First-principles data

With HSE06, we obtain for Ba2H3F (space group Pmc2_1, no. 26) a theoretical band-gap energy of 4.68 eV.
Calculations on RbGaN4H8 (space group P4/n, no. 85) with HSE06 yield a theoretical band-gap energy of 4.97 eV.
Calculations on BaMo2O16P4 (space group P2_1/c, no. 14) with HSE06 yield a theoretical band-gap energy of 3.24 eV.
Calculations on Er4Si2O7S3 (space group I4_1/amd, no. 141) with HSE06 (remark: 4f levels left out) yield a theoretical band-gap energy of 3.64 eV.